Q: What does r2SCAN+rVV10 give for rhombohedral RbMg2Cd2As3 (space group R-3m, rhombohedral)?
A: The hole mass (in the ab plane) is 0.28 m_e and the hole mass (along c) is 2.3 m_e.